Calculated properties

Formula, Symmetry, System, Theory, Remark, Result, observed
BaYSi4, P6/mmm, -, WC, -, N(E) within ~0.4 eV of EF 0.474 states/eV per atom, -
Ti3Ru2Cu, P4/mmm, +0.8% uniaxial strain along [001], r²SCAN, -, avg. transverse strain εT -0.224 %, -
Ag12CuIn3, P4/mmm, -1.2% uniaxial strain along [110], r²SCAN, -, V/N 17.7 Å^3/atom, -
Sr2NiO3Br, P4/nmm, on the lattice of Sr2NiO3Cl, r²SCAN, -, N(E) within ~0.4 eV of EF 0.246 states/eV per atom; electron spin polarization in an energy window around EF 61.04 %; Hill shear modulus 50.89 GPa; Hill Young's modulus EH 128.6 GPa; single-crystal elastic constant C11 179.6 GPa; single-crystal elastic constant C12 80.49 GPa, -
La5BiSe4, I4/m, -, GGA-PBEsol, -, computed band gap Eg 0.00 eV, -
Pd2NiSn, P4/nmm, -, GGA-PBEsol, -, computed band gap Eg 0.00 eV, -
CuAuInAlTe4, I-4, -1.6% biaxial strain in the (110) plane, HISS, -, computed min. direct gap 1.114 eV; strain-induced change in total energy 4.846 meV atom⁻¹; direction-averaged in-plane stress σip (positive for tension) -1.641 GPa, -
BaSrMgS2I2, I4mm, -, HSE06, -, lattice parameter along the a axis 4.957 angstrom; c 17.55 angstrom; density 4.369 g/cm^3; mean nearest-neighbour distance 2.873 angstrom, -
Sn2Ge3O8, C2/m, -, r²SCAN, doubtful, lattice parameter along the a axis 14.63 angstrom, -
PbLaBiZrO6, R3, -, HSE06, -, V/N 16.0 Å^3/atom, -
TiPdNiAl, P-6m2, -, r²SCAN, -, lattice parameter along the a axis 4.093 angstrom; c 7.975 angstrom; density 6.889 g/cm^3; mean nearest-neighbour distance 2.511 angstrom; distance from titanium to the closest atom in its first coordination shell 2.647 angstrom; longest Ti–neighbour distance in the first coordination sphere 2.969 angstrom, -
As2Se3, C2/m, -, HSE06+D3, -, computed band gap Eg 1.06 eV, As2Se3 (amorphous): optical gap 1.76 eV (Tauc plot)